Computed values

the reaction CH3CH(CH3)NCH2* → CH3CH(CH3)NCH* + H* on Si-terminated CoSi2(111) by harmonic transition-state theory on optB88-vdW//rev-vdW-DF2 (remark: the same calculation in rev-vdW-DF2 missed its lab check on barriers) => log10 of the forward rate constant in s⁻¹ (200 °C) 7.5, log10 of the forward rate constant in s⁻¹ (300 °C) 8.6, log10 of the forward rate constant in s⁻¹ (400 °C) 9.3, log10 of the backward rate constant in s⁻¹ (300 °C, per site at unit coverages) 5.8, log10 of the reaction probability per collision from the gas (300 °C) 0.0
dissociative electron ionisation of an isolated WHF3 molecule giving neutral WHF2, F⁺ and 2 outgoing electrons by CCSD(T)//ωB97X-D3(BJ) (remark: not checked against measurements; a ground state's spin is unsure) => thermochemical threshold energy at 0 K 22.85 eV
the gas-phase dissociation SiMe3(NHSiMe3) → SiMe3 + NHSiMe3 by PBE0-D3(BJ)//ωB97X-D3(BJ) (remark: not checked against measurements) => bond dissociation energy at 0 K 4.75 eV
β-Ga2O3 [C2/m], F on O's site next to N on O's site, in its lowest form at each charge by DD-r2SCAN (remark: not checked against measurements) => relaxation volume (charge 0) 4.2 Å³, slope of the formation energy with tensile biaxial strain in the (001) plane (charge 0) -81 meV/%, slope of the formation energy with tensile strain under uniaxial stress along [100] (charge 0) -24 meV/%
titanium aluminum nitride (TiAlN2) [I4_1/amd, No. 141], Co at the Ti position, ordered phase of the alloy by PBEsol on r2SCAN geometries (remark: not checked against measurements) => solution energy (against bulk Co and bulk Ti) 3.90 eV
Si(100)-(2×1), with one H on each dimer atom, surface Si atom (bonded to H and 2 Si, and to C of the adsorbate; 0.1 Å above the adsorbate-free surface's top heavy atom) beside reacted COS (inserted into a surface Si-Si bond), coverage 0.85 per nm² by r2SCAN ΔSCF on r2SCAN+rVV10 geometries (remark: its lab check passed, but had no case like this; other products may be lower) => core-level Si 2p3/2 binding energy (from the vacuum level of the adsorbate-free surface, calibrated to one measured line) 104.35 eV, core-level Si 2p3/2 binding-energy shift (relative to the substrate's own line) 0.50 eV, initial-state part of the Si 2p3/2 shift (relative to the substrate's own line) 0.09 eV, final-state (screening) part of the Si 2p3/2 shift (relative to the substrate's own line) 0.41 eV
nonpolar orthorhombic Pbcn polymorph of HfO2 at an Be cation fraction of 6.25% and a compensating O-vacancy site fraction of 3.12%, no applied stress, one SQS realization with cell contents Hf30Be2O62 by HSE06 on r2SCAN+rVV10 geometries (remark: not checked against measurements) => highest filled level relative to the polar Pca21 phase's (aligned at the anions) -0.12 eV, lowest empty level relative to the polar Pca21 phase's (aligned at the anions) -0.05 eV
a-Al2O3 surface (7.2 OH·nm⁻²) after conversion of Mo(C6H6)2 to Mo(C6H6)* with C6H6 evolution, reaction Mo(C6H6)* + H2 → MoH(C6H6·H)*, 1.11 nm² supercell by r2SCAN+rVV10 (remark: one patch of a glass that a learned potential made; the precursor's own reaction is doubtful; the slab has a lower form) => H-C distance at the transition state (a bond that the reaction forms) 1.14 Å, Mo-H distance at the transition state (a bond that the reaction forms) 1.75 Å, H-H distance at the transition state (a bond that the reaction breaks) 2.55 Å, lower bound on the transition state's imaginary frequency 338 cm-1
aqueous cleavage of the Si-O bond of Si(OSi(OH)3)2(OH)-OSi(OH)3 (a cluster model of SiO2) by OH⁻, explicit solvation by 3 further H2O, 1 mol dm⁻³ etchant, associative mechanism as an alternative to the lowest route found by ωB97M-V/C-PCM//B3LYP-D4 (remark: this method missed its lab check) => Gibbs energy barrier at 25 °C (largest rise from the reactants or any minimum reached first) 68.6 kJ/mol
the gas-phase reaction [LiMe]2 → 2 LiMe by a collision-limit estimate on PBE0-D3(BJ) (remark: not checked against measurements) => log10 of an upper bound on the high-pressure rate constant in s⁻¹ (200 °C) -4.6, log10 of an upper bound on the high-pressure rate constant in s⁻¹ (300 °C) -0.9, log10 of an upper bound on the high-pressure rate constant in s⁻¹ (400 °C) 1.7
wurtzite Al0.67Sc0.33N with 2.08% of the anions replaced by P, no applied stress, one SQS realization with cell contents Al32Sc16PN47 by GGA-PBEsol => longitudinal sound speed along c at open circuit 8.50 km/s
ferroelectric orthorhombic HfO2, Hf vacancy, charge -1, spin 1/2, about C1 symmetry, nucleus: Hf with 7 O at 2.05 to 2.31 Å, 4.16 Å from the atom with the most spin by r2SCAN on HSE06 geometries (remark: the state is in doubt; the electron may be partly the host's own) => net spin on the atom (in its Voronoi cell) 0.000 electrons
zirconium-doped wurtzite Al0.75Sc0.25N (18.8% of the cation sites) with 6.25% compensating cation vacancies, no applied stress, one SQS realization with cell contents Al24Sc12Zr9N48 by r2SCAN+rVV10 => static permittivity perpendicular to c (at fixed strain) 10.96, static permittivity along c (at fixed strain) 26.96
Ru_5 cluster on the clean TaC(100) surface, energetically best mounded or standing shape by r2SCAN+rVV10 => shortest Ru-Ru distance within the cluster 2.47 Å, shortest distance to a surface C atom 1.95 Å, net Bader charge on the cluster -0.87 e, net Hirshfeld spin moment on the cluster 3.7 μB, adhesion energy against the free cluster frozen in this shape (positive if bound) 14.22 eV
amorphous-state ZrF4, reaction Zr* + 4 F* + 4 HCl(g) → Zr vacancy + ZrCl4(g) + 4 HF(g) at a top Zr atom (originally bonded to 6 F), 1.39 nm² surface cell by HSE06-D3(BJ)//r2SCAN+rVV10 (remark: r2SCAN+rVV10 missed its lab check on which materials etch; one site of one small amorphous model) => overall reaction energy per atom removed 3.29 eV
gaseous GeF4(CO) by PBE0-D3(BJ) => dipole moment 0.88 D, HOMO energy -11.16 eV, calculated HOMO-LUMO gap 9.32 eV, zero-point energy 41.7 kJ/mol, standard entropy at 298 K 397 J/(mol K), harmonic wavenumber of the strongest infrared band 793 cm-1